DFT results

Q: What does HSE06 give for W at the Ga position in CuAu-ordered Ga0.5Al0.5As (P-4m2, #115) (ordered alloy) (remark: spin-orbit coupling matters here, and is left out; less sure for a partly filled d or f shell)?
A: The (+1/0) CTL above the VBM is 1.13 eV and the (+1/0) CTL below the CBM is 0.72 eV.

Task: estimate the r²SCAN result for a C interstitial defect in α-quartz SiO2 (total magnetic moment 0 μB for q = 0 and 1 μB for q = -1) (remark: this method missed its lab check).
Answer: (0/-1) CTL above the VBM 4.73 eV and (0/-1) CTL below the CBM 1.88 eV